r2SCAN+rVV10 predicts that a C atom (bonded to O and Mo; one of 5 alike) of intact adsorbed Mo(CO)6 on HfO2(-111) (monoclinic, hydroxylated, 2.3 terminal OH nm⁻² + 2.3 bridging OH nm⁻²) (0.76 nm⁻² coverage) (remark: a bond of the surface opens) has an internuclear distance of the carbon-oxygen bond of 1.17 Å, an internuclear distance of the carbon-molybdenum bond of 1.99 Å and a Δz above the uppermost heavy atom of the adsorbate-free surface of 1.1 Å.

r2SCAN+rVV10 gives a C atom (in C5CrO5; bonded to O and Cr, and to 3 Ru of the surface; one of 2 alike) of reacted Cr(CO)6 (split into C5CrO5 (on Ru) and CO (on Ru)) on 0.25 ML O(hcp)/Ru(0001)-(2×2) (0.99 nm⁻² coverage) (remark: other products may be lower) an internuclear distance of the carbon-oxygen bond of 1.23 Å, an internuclear distance of the carbon-chromium bond of 1.91 Å, a d_min(C_ads–Ru_surf) of 2.25 Å, a longest adsorbate–surface C–Ru bond of 2.32 Å and a Δz above the uppermost heavy atom of the adsorbate-free surface of 0.6 Å.

r2SCAN+rVV10 predicts that a C atom (in CO; bonded to O, and to 3 Ir of the surface) of reacted Mo(CO)6 (split into C5MoO5 (on Ir and O) and CO (on Ir)) on Ir(111)-(2×2) with 0.25 ML of O in fcc sites (0.98 nm⁻² coverage) (remark: other products may be lower) has an internuclear distance of the carbon-oxygen bond of 1.18 Å, a d_min(C_ads–Ir_surf) of 2.07 Å, a longest adsorbate–surface C–Ir bond of 2.21 Å and a Δz above the uppermost heavy atom of the adsorbate-free surface of 0.3 Å.

r2SCAN+rVV10 predicts that a C atom (in C4O4W; bonded to O and W, and to 3 Rh of the surface) of reacted W(CO)6 (split into C4O4W (on Rh) and 2 × CO (on Rh)) on adsorbate-free Rh(111) (1.01 nm⁻² coverage) (remark: other products may be lower) has an internuclear distance of the carbon-oxygen bond of 1.21 Å, an internuclear distance of the carbon-tungsten bond of 2.08 Å, a d_min(C_ads–Rh_surf) of 2.16 Å, a longest adsorbate–surface C–Rh bond of 2.43 Å and a Δz above the uppermost heavy atom of the adsorbate-free surface of 1.8 Å.